First-principles data

Q: What does TPSSh give for K2P3 (Fddd)?
A: The computed largest spacing between adjacent energy levels near the Fermi level is 1.790 eV and the computed E_LUMO − E_HOMO is 1.790 eV.